First-principles data

r²SCAN+rVV10 run on tungsten tetrabromide oxide [I4], biaxial ε∥ = -2.25%, (001) plane finished: hole conductivity effective mass (directional harmonic mean) = 0.762 m₀, E_strained − E_unstrained = 3.217 meV atom⁻¹, average in-plane normal stress (+ tensile, − compressive) = -0.862 GPa